DFT results

Calculations on the etch reaction SnF4(s) + 4 CH3SH(g) → Sn(SCH3)4(g) + 4 HF(g) of bulk solid SnF4 (I4/mmm) with ωB97M-V//r2SCAN+rVV10 (remark: only r2SCAN+rVV10 has a lab check's verdict) yield an overall reaction energy per atom removed of 1.32 eV.
Calculations on the reaction Zr* + 4 F* + 3 HBr(g) → Zr vacancy + ZrFBr3(g) + 3 HF(g) at a top Zr atom (originally bonded to 6 F) on amorphous ZrF4 (1.39 nm² cell) with RPBE//r2SCAN+rVV10 (remark: r2SCAN+rVV10 missed its lab check on which materials etch; one site of one small amorphous model) yield an overall reaction energy per atom removed of 2.04 eV.
Calculations on the reaction Zr* + 4 F* + 3 Zn(C2H5)2(g) → Zr vacancy + ZrF(C2H5)3(g) + 3 ZnF(C2H5)(g) at a top Zr atom (originally bonded to 6 F; already out on the surface, 6.4 Å from its lattice site) on fluorinated (-111) facet of m-ZrO2 carrying 18.0 F per square nanometre (reconstructed surface, 1.33 nm² cell) with rev-vdW-DF2//r2SCAN+rVV10 (remark: r2SCAN+rVV10 missed its lab check on which materials etch; the last uptake includes an O atom's return to its site; the surface has many rebuilt forms, and lower ones may exist; the surface is metastable, as it has a lower form) yield an overall reaction energy per atom removed of 5.67 eV.
With r2SCAN+rVV10, we obtain for the reaction Sc* + 3 F* + NMe3(g) → Sc vacancy + ScF3(NMe3)(g) at a top Sc atom (originally bonded to 5 F) on 5-coordinated surface site of ScF3 (100) (surface area of 1.62 nm² per cell) (remark: not checked against measurements; includes a rearrangement of the surface; the vacancy's form may be peculiar to r2SCAN+rVV10) an overall reaction energy per atom removed of 3.69 eV.
Calculations on the reaction Pd* + 2 Cl* + 2 CH3OH(g) → Pd vacancy + Pd(OCH3)2(g) + 2 HCl(g) at a top Pd atom (originally bonded to 4 Cl) on alpha-PdCl2(110) (surface area of 1.55 nm² per cell) with RPBE//r2SCAN+rVV10 (remark: r2SCAN+rVV10 missed its lab check on which materials etch) yield an overall reaction energy per atom removed of 3.55 eV.
With HSE06-D3(BJ)//r2SCAN+rVV10, we obtain for the reaction Zr* + 4 F* + 3 Htfac(g) → Zr vacancy + ZrF(tfac)3(g) + 3 HF(g) (tfac = trifluoroacetylacetonate) at a top Zr atom (originally bonded to 6 F) on β-ZrF4 (100) surface (surface area of 1.54 nm² per cell) (remark: r2SCAN+rVV10 missed its lab check on which materials etch) an overall reaction energy per atom removed of 2.85 eV.
Calculations on the etch reaction LaF3(s) + 3 iPrOH(g) → La(OiPr)3(g) + 3 HF(g) of bulk solid LaF3 (P-3c1) with rev-vdW-DF2//r2SCAN+rVV10 (remark: only r2SCAN+rVV10 has a lab check's verdict) yield an overall reaction energy per atom removed of 5.76 eV.
With HSE06-D3(BJ)//r2SCAN+rVV10, we obtain for the reaction Cu* + 2 Cl* + 2 PF3(g) → Cu vacancy + CuCl2(PF3)2(g) at a top Cu atom (originally bonded to 4 Cl) on (001) CuCl2 surface (surface area of 1.67 nm² per cell) (remark: not checked against measurements; a lower magnetic state may exist; its electronic state is in doubt) an overall reaction energy per atom removed of 2.56 eV.
Calculations on the etch reaction FeCl2(s) + 2 Hhfac(g) → Fe(hfac)2(g) + 2 HCl(g) of bulk FeCl2 (C2/m) with r2SCAN+rVV10 yield an overall reaction energy per atom removed of 1.20 eV.
Calculations on the reaction La* + 3 Cl* + Hdmae(g) → La vacancy + LaCl2(dmae)(g) + HCl(g) (dmae = 2-dimethylaminoethoxide) at a top La atom (originally bonded to 8 Cl) on (10-10) LaCl3 surface (surface area of 1.96 nm² per cell) with RPBE//r2SCAN+rVV10 (remark: r2SCAN+rVV10 missed its lab check on which materials etch) yield an overall reaction energy per atom removed of 2.21 eV.
With rev-vdW-DF2//r2SCAN+rVV10, we obtain for the etch reaction GaF3(s) + CF3COOH(g) → GaF2(CF3COO)(g) + HF(g) of bulk solid GaF3 (R-3c) (remark: only r2SCAN+rVV10 has a lab check's verdict) an overall reaction energy per atom removed of 1.95 eV.
With ωB97M-V//r2SCAN+rVV10, we obtain for the etch reaction CrF3(s) + 3 HCl(g) → CrCl3(g) + 3 HF(g) of bulk solid CrF3 (R-3c) (remark: only r2SCAN+rVV10 has a lab check's verdict) an overall reaction energy per atom removed of 3.47 eV.